We ran r2SCAN+rVV10 on Ge₃SeTe₂ in #59 and found that its average volume per atom is 25 A^3/atom.

When Ga₃SnSr₂ in #69 is calculated with r2SCAN, the average volume per atom is 27 A^3/atom.

We ran r2SCAN on CaGaO₅Te in #15 and found that its average volume per atom is 13 A^3/atom.

When AsBrHg₃S₄ in #186 is calculated with r2SCAN, the average volume per atom is 26 A^3/atom.

When Ba2MgZn3Ga4 in P-4m2 is calculated with r2SCAN, the average volume per atom is 23 A^3/atom.

When BaNbS₃ in #221 is calculated with r2SCAN, the average volume per atom is 23 A^3/atom.

We ran r2SCAN+rVV10 on C₁₈H₁₂Br₂S₄ in #14 and found that its average volume per atom is 12 A^3/atom.

We ran r2SCAN on C₃Ga₃Nb₄W₂ in #15 and found that its average volume per atom is 14 A^3/atom.

When Ga₅InLa₆ in #71 is calculated with r2SCAN, the average volume per atom is 28 A^3/atom.

We ran r2SCAN+rVV10 on HoSe₆Tb₂Tl₃ in #12 and found that its average volume per atom is 28 A^3/atom.

We ran r2SCAN+rVV10 on ClIMg in #11 and found that its average volume per atom is 29 A^3/atom.

When Ag₄F₁₀Pu in #87 is calculated with r2SCAN, the average volume per atom is 14 A^3/atom.

When In₆Mg₅Pd in #71 is calculated with r2SCAN, the average volume per atom is 22 A^3/atom.

We ran r2SCAN on AlF₅In₂ in #123 and found that its average volume per atom is 18 A^3/atom.

When S₃Zr₈ in #12 is calculated with r2SCAN, the average volume per atom is 20 A^3/atom.

When S₄SiTlY in #11 is calculated with r2SCAN+rVV10, the average volume per atom is 24 A^3/atom.